Simulation summary

We ran HSE06 on tetragonal (P42/nmc) ZrO2:Yb with Yb at a cation-site fraction of 12.5% and compensating V_O at an O-site fraction of 3.12% (stress-free, one quasi-random Zr28Yb4O62 cell) (remark: not checked against measurements) and found that its pseudocubic short-axis length is 5.109 Å, its b_pc (a_pc ≤ b_pc ≤ c_pc) is 5.114 Å and its long-axis lattice parameter of the pseudocubic cell is 5.153 Å. When the reaction Si2H6(g) + H* → SiH3* + SiH4(g) (exchange with a surface group; the molecule's Si atom gives one of its own H atoms to the leaving group, and takes the surface's) at a surface Si atom on Si(001)-2x1:H containing one Ge atom in the subsurface position right below the reaction site (2.36 nm² cell) is calculated with r2SCAN+rVV10 (remark: not checked against measurements), the adsorption energy before reaction (negative if bound) is -0.34 eV, the reaction energy with both reactants and products at infinite separation is -0.29 eV, the reaction energy to the adsorbed product state, referenced to the separated reactants, before desorption is -0.43 eV and the energy of desorption of the gaseous product is 0.14 eV. When fluorine interstitial (F_i) in a-InGaZnO4 quenched at a rate of 270 K/ps (at a site where it rests at charge -1 as a fluoride ion, with F bonded to Ga at 2.05 Å, Ga at 2.07 Å, Zn at 2.12 Å, Fermi level at the conduction band minimum, against ½F2) is calculated with HISS (remark: a learned potential made the glass; not checked against measurements; one site in one model; includes a lasting rearrangement of the glass), the formation energy in charge state -1 is -3.87 eV. We ran optB88-vdW//rev-vdW-DF2 on the reaction Al(Me-amd)* → Al* + Me-amd* on Al-terminated θ-CuAl2(001) precovered with 8.2 N per nm² (1.46 nm² cell, Me-amd: N,N'-dimethylacetamidinate) (remark: this method puts whole depositions too far uphill; the surface itself rearranges; the layer rearranges into a higher form than its reference, and a lower one may exist; an adsorbed atom has sunk below the surface; the search may have missed a lower arrangement of the layer; may include a further rebuilding of the surface) and found that its reaction energy for separately adsorbed reactants and products is -0.41 eV. We ran rev-vdW-DF2 on the dissociation of adsorbed CH3C(O)O into adsorbed CH2C(O)O and H on Rh(211) (remark: not checked against measurements) and found that its reaction energy for separately adsorbed reactants and products is 0.31 eV. We ran LDA on wurtzite AlN with Sr on 8.33% of the cation sites and Hf on 8.33% of the cation sites (stress-free, one quasi-random Al40Sr4Hf4N48 cell, single domain) (remark: the same calculation in r2SCAN+rVV10 missed its lab check) and found that its piezoelectric strain coefficient d33 is 8.9 pm/V, its piezoelectric strain coefficient d31 is -3.8 pm/V, its piezoelectric strain coefficient d15 is -4.6 pm/V and its piezoelectric strain coefficient d33,f of a laterally clamped film, along c is 5.82 pm/V. We ran PBEsol on a 2-atom Ir cluster on hydroxylated monoclinic HfO2(-111), with 2.3 terminal OH and 2.3 bridging OH per nm² (lowest form found, including any reaction with the surface) (remark: the same calculation in r2SCAN+rVV10 missed its lab check; it reacts with the surface, and a lower structure may well be missing) and found that its energy gain per atom on clustering of isolated adatoms (positive if clustering is favorable) is 0.77 eV, its energy per atom relative to the bulk metal is 3.42 eV and its mean adsorption energy per atom relative to free atoms (positive = exothermic) is 4.95 eV. When the reaction [C2H3O2]* + Zr(NMe2)4 → NMe2* + [C2H3O2]Zr(NMe2)3* (Zr(NMe2)4 = tetrakis(dimethylamido)zirconium) at a full inhibitor layer of acetic acid (bound by AcOH → C2H3O2* + ½ H2; 5.6 per nm²), less one molecule per cell, on bare TiN(100) surface (1.78 nm² cell) is calculated with rev-vdW-DF2//r2SCAN+rVV10 (remark: not checked against measurements), the reaction energy before product desorption, relative to the separated reactants is -0.15 eV. We ran HSE06 ΔSCF on r2SCAN+rVV10 geometries on a Hf atom (in Cl3Hf; bonded to 3 Cl, and to 3 O of the surface) of the adsorbed product of the step O-H* + HfCl4 → O-HfCl3* + HCl on hydroxylated hexagonal La2O3(0001) (10.0 OH/nm²) (coverage 0.83 per nm²) (remark: not checked against measurements; one of several forms of this termination; the surface is metastable, as it has a lower form; the product may have lower forms; a little less sure, as it converged slowly; less sure for a transition metal in a compound) and found that its Hf 4f7/2 chemical shift referenced to the hafnium atom bonded to 4 Cl in the free HfCl4 molecule is -4.00 eV. When the SiH2F* → SiHF* + H* step on ruthenium/silicon-terminated CsCl-type RuSi(110) is calculated with harmonic transition-state theory on RPBE//rev-vdW-DF2, the log₁₀ of the forward rate constant k_f (s⁻¹) at 200 °C is 7.8, the log₁₀ of the forward rate constant k_f (s⁻¹) at 300 °C is 8.9, the log₁₀ of the forward rate constant k_f (s⁻¹) at 400 °C is 9.6 and the log₁₀(k_−1/s⁻¹), reverse step, per site with θ = 1 for each reacting adsorbate, T = 300 °C is 10.5. When a C atom (in CH3In; bonded to 3 H and In) of reacted InMe3 (split into CH3In (on W) and 2 × CH3 (on W)) on clean (110) surface of tungsten (coverage 0.88 per nm²) is calculated with r2SCAN on r2SCAN+rVV10 geometries (remark: other products may be lower; a charge-transfer final state, so the main line may lie higher), the final-state Bader charge of C, including the core-hole charge is -1.19 e and the ΔN_Bader of the adsorbate (core-hole state minus ground state, overestimates charge transfer) is 0.87. When an O atom (neighbours Ga at 1.91 Å (which has 5 O), Ga at 1.91 Å (5 O), In at 2.08 Å (5 O); 2.5 Å from the defect) at interstitial H (charge -1; as H on metal; nearest metals Ga at 1.6 Å, In at 1.9 Å, Ga at 2.7 Å, Zn at 3.1 Å and Ga at 3.2 Å) in a-InGaZnO (In:Ga:Zn = 2:2:1) is calculated with r2SCAN (remark: such values missed their lab check; a learned potential made the glass; usually not the lowest form at this charge), the ¹⁷O quadrupole coupling constant (C_Q) is 3.34 MHz and the quadrupolar asymmetry parameter η_Q is 0.53. We ran LC-ωPBE-D3(BJ)/SMD//B3LYP-D4 on the aqueous cleavage of the Si-Cl bond of Si(SiH3)3-Cl (a cluster model of silicon after a halogen's etch) by water (helped by HF) (3 further explicit waters, etchant at 1 mol/L, associative path) (remark: this method missed its lab check; the vibrations don't confirm a saddle) and found that its ΔG of TS1 for Si-O bond formation at 25 °C with respect to the separate reactants is 38.1 kJ mol⁻¹. When the gas-phase dissociative electron attachment e⁻ + Hdmae → (CH3)2NCHCH2OH⁻ + H (parent molecule: 2-dimethylaminoethanol) is calculated with CCSD(T)//ωB97X-D3(BJ) (remark: not checked against measurements), the thermochemical threshold E_th(0 K) is 3.61 eV. When a vacancy on the gallium sublattice in GaN (charge 0, spin 3/2, about C3v symmetry, nucleus: Ga with 4 N at 1.95 to 1.96 Å, 3.56 Å from the atom with the most spin, mean of 3 alike) is calculated with r2SCAN on HSE06 geometries, the e²qQ/h for ⁶⁹Ga is 2.34 MHz and the integrated spin magnetization in the atom's Voronoi volume is -0.001 electrons. We ran PBE0-D3(BJ)//ωB97X-D3(BJ) on gaseous RhMe⁺ (doublet, cation of: methylrhodium) and found that its quartet–doublet electronic energy gap (E_Q − E_D) is 0.18 eV.